{"compound": "amorphous In-Ga-Zn oxide (In:Ga:Zn = 2:1:1)", "system": "metal with a share of the trapped electrons at an O vacancy holding one H (charge -1; with two electrons trapped on metals)", "method": "HSE06 ΔSCF on r2SCAN geometries", "remark": "not checked against measurements; a learned potential made the glass; most sites may ionize in a larger cell; some sites aren't minima in HSE06; some sites include a lasting rearrangement of the glass; most sites are probably less stable than at charge +1", "In 3d binding energy shift scatter (1σ, 17 sites where the selected atom is In) [eV]": 0.22}
{"compound": "amorphous In-Ga-Zn-O (In:Ga:Zn = 1:1:4)", "system": "metal with a share of the trapped electrons at an O vacancy holding one H (charge -1; with two electrons trapped on metals)", "method": "r2SCAN ΔSCF", "remark": "not checked against measurements; a learned potential made the glass; most sites may ionize in a larger cell; some sites include a lasting rearrangement of the glass; most sites are probably less stable than at charge +1", "In 3d binding energy shift scatter (1σ, 8 sites where the selected atom is In) [eV]": 0.30, "Zn 2p binding energy shift scatter (1σ, 10 sites where the selected atom is Zn) [eV]": 0.21}
{"compound": "amorphous In-Ga-Zn-O (In:Ga:Zn = 1:1:2)", "system": "metal with a share of the trapped electrons at an O vacancy holding one H (charge -1; with two electrons trapped on metals)", "method": "LAK ΔSCF on r2SCAN geometries", "remark": "not checked against measurements; a learned potential made the glass; most sites may ionize in a larger cell; most sites include a lasting rearrangement of the glass; most sites are probably less stable than at charge +1", "In 3d binding energy shift scatter (1σ, 14 sites where the selected atom is In) [eV]": 0.25}
{"compound": "amorphous In-Ga-Zn oxide (In:Ga:Zn = 2:1:2)", "system": "metal with a share of the trapped electrons at an O vacancy holding one H (charge -1; with two electrons trapped on metals)", "method": "HSE06 ΔSCF on r2SCAN geometries", "remark": "not checked against measurements; a learned potential made the glass; some sites may ionize in a larger cell; some sites aren't minima in HSE06; some sites include a lasting rearrangement of the glass; most sites are probably less stable than at charge +1", "In 3d binding energy shift scatter (1σ, 10 sites where the selected atom is In) [eV]": 0.28}
{"compound": "amorphous In-Zn mixed oxide with a molar In-to-Zn ratio of 1:1", "system": "metal atom (of those within 4 Å) whose 1s level changes most at interstitial H (charge +1)", "method": "r2SCAN ΔSCF", "remark": "not checked against measurements; a learned potential made the glass; most sites include a lasting rearrangement of the glass", "In 3d binding energy shift scatter (1σ, 8 sites where the selected atom is In) [eV]": 0.13}
{"compound": "amorphous InGaZnO4", "system": "metal with a share of the trapped electrons at interstitial H (charge -1; with two electrons trapped on metals)", "method": "LAK ΔSCF on r2SCAN geometries", "remark": "not checked against measurements; a learned potential made the glass; some sites may ionize in a larger cell; some sites aren't minima in HSE06; most sites include a lasting rearrangement of the glass; most sites are probably less stable than at charge +1", "In 3d binding energy shift scatter (1σ, 67 sites where the selected atom is In) [eV]": 0.28, "Zn 2p binding energy shift scatter (1σ, 23 sites where the selected atom is Zn) [eV]": 0.35}
{"compound": "amorphous In-Ga-Zn-O (In:Ga:Zn = 3:2:1)", "system": "metal atom (of those within 4 Å) whose 1s level changes most at an O vacancy (charge +2)", "method": "HSE06 ΔSCF on r2SCAN geometries", "remark": "not checked against measurements; a learned potential made the glass", "In 3d binding energy shift scatter (1σ, 4 sites where the selected atom is In) [eV]": 0.24}
{"compound": "amorphous In-Ga mixed oxide with a molar In-to-Ga ratio of 2:1", "system": "nearest metal to an H on metal at an O vacancy holding one H (charge +1)", "method": "HSE06 ΔSCF on r2SCAN geometries", "remark": "not checked against measurements; a learned potential made the glass; some sites include a lasting rearrangement of the glass", "In 3d binding energy shift scatter (1σ, 4 sites where the selected atom is In) [eV]": 0.33}